First-principles data

formula	symmetry	case	method	remark	result
IrSi	Pnma, orthorhombic	Ge diffusion via vacancies, Si sublattice, paired with V_Si, lattice parameters b < a < c, rich limits at the elemental references or the onset of spontaneous vacancy formation, other compounds not considered	optB86b-vdW on r2SCAN geometries	the same calculation in r2SCAN missed its lab check; diffusion in real samples may be far faster	activation energy of diffusion with equilibrium vacancies, Ir-rich 3.37 eV; activation energy of diffusion with equilibrium vacancies, Si-rich 4.67 eV
otherwise uncovered germanium (001) surface with 2×1 periodicity	-	reaction F* + H* → HF(g) (recombinative desorption) at neighbouring atoms of two dimers in one row (Ge-F and Ge-H), 2.56 nm² simulation cell	transition-state theory on HSE06-D3(BJ)//r2SCAN+rVV10	r2SCAN+rVV10 missed its lab check on barriers	common logarithm of the reaction rate constant over the barrier (s⁻¹) at T = 300 °C -1.7; common logarithm of the reaction rate constant over the barrier (s⁻¹) at T = 400 °C 0.5; common logarithm of the reaction rate constant over the barrier (s⁻¹) at T = 500 °C 2.2